First-principles data

Compound	Symmetry	Functional	Remark	Result
Ba4CuAu	P2/m	PBEsol	-	calculated band gap 0.00 eV
RhAgCdH<sub>6</sub>	F-43m, no. 216	PET-OMAD-S (machine-learned potential)	-	energy of formation 0.00 eV/atom
HgK<sub>2</sub>Br<sub>2</sub>Cl<sub>2</sub>	C2/m, no. 12	PBEsol	doubtful	hole mass (harmonic mean over directions) 1.305 m_e
CdZnBa<sub>2</sub>	P4/mmm, no. 123	WC	-	energy of formation -0.23 eV/atom